Calculated properties

Compound & System & Method & Remark & Electronic reaction energy ΔE$_{r}$ [eV] & Gibbs free energy change at 200 °C for gaseous reactants and products each at 1 bar [eV] & Gibbs free energy change at 300 °C for gaseous reactants and products each at 1 bar [eV] & Gibbs free energy change at 400 °C for gaseous reactants and products each at 1 bar [eV] \\
\hline
reaction MoOCl4(g) + 3 HCOOH(g) → Mo(s) + 3 CO2(g) + 4 HCl(g) + H2O(g) & - & optB88-vdW//rev-vdW-DF2 & this method missed its lab check, putting depositions too far uphill & 1.05 & -1.73 & -2.23 & -2.73 \\
reaction Ru(cod)(CO)3(g) + 2 HCHO(g) → Ru(s) + 4 C2H2(g) + 5 CO(g) + 4 H2(g) & cod: 1,5-cyclooctadiene & optB88-vdW//rev-vdW-DF2 & this method missed its lab check, putting depositions too far uphill & 12.82 & 4.35 & 2.87 & 1.37 \\
reaction Ir(MeCp)(chd)(g) + 24 H2O(g) → Ir(s) + 12 CO2(g) + 63/2 H2(g) & chd: 1,3-cyclohexadiene & RPBE//rev-vdW-DF2 & this method missed its lab check, putting depositions too far uphill & 9.21 & -5.76 & -7.72 & -9.77 \\
reaction 1/2 [Al(N(CH3)2)3]2(g) + RuO4(g) + 11/2 H2(g) → RuAl(s) + 3 HN(CH3)2(g) + 4 H2O(g) & - & optB88-vdW//rev-vdW-DF2 & this method missed its lab check, putting depositions too far uphill & -5.36 & -5.27 & -5.45 & -5.60 \\
the reaction Rh(C2H4)2Cp(g) + 5 (CH3)2NNH2(g) → Rh(s) + 5 CH3NCH2(g) + 2 C2H4(g) + 5 HCN(g) + 15/2 H2(g) & - & r2SCAN+rVV10//rev-vdW-DF2 & this method missed its lab check, putting depositions too far uphill & 10.34 & -1.52 & -3.50 & -5.50 \\
the reaction Co(acac)3(g) + 2 SiH4(g) → CoSi2(s) + 2 CH3CCH(g) + 3 CH2CO(g) + 3 CO(g) + 15/2 H2(g) & acac: acetylacetonate & r2SCAN+rVV10//rev-vdW-DF2 & this method missed its lab check, putting depositions too far uphill & 13.39 & 2.96 & 1.12 & -0.73 \\